Calculated properties

compound & system & theory & remark & depth of the bulk valence band maximum below the vacuum level of the positive polar face [eV] & ionisation potential from the bulk valence band maximum at the negatively polarised face [eV] \\
\hline
isolated slab with 4 metal-atom layers built from bulk ferroelectric Pca21 Hf0.5Zr0.5O2 in the (011) orientation & polarized along c, alternating planes of hafnium and zirconium, F⁻ attached to the positive face and fluorine substituted for oxygen on the negative face, 1 of each per 37 Å² & HSE06 on r²SCAN+rVV10 geometries & this method missed its lab check; the k-mesh can miss a band edge & 9.37 & 7.38 \\
isolated slab with 8 metal-atom layers built from bulk ferroelectric Pca21 HfO2 in the (101) orientation & [001] polar axis, 1×2 in-plane cell, 3 F⁻ per 73 Å² cell added to the positive side, each paired with one F replacing O on the negative side & one-shot HSE06 on r²SCAN+rVV10 orbitals and geometries & this method missed its lab check; the k-mesh can miss a band edge & 9.16 & 7.92 \\
isolated slab with 2 metal-atom layers built from bulk ferroelectric Pca21 ZrO2 in the (111) orientation & polar c axis, F⁻ adsorption on the positive face and F-for-O substitution on the negative face, 1 of each per 46 Å² surface cell & r²SCAN+rVV10 & the same calculation in HSE06 missed its lab check; the k-mesh can miss a band edge & 7.77 & 7.20 \\